(10-11) SrMg2As2 surface [No. 164], 16.9 Å thick by hybrid DFT (HSE06) → theoretical Eg^dir 2.178 eV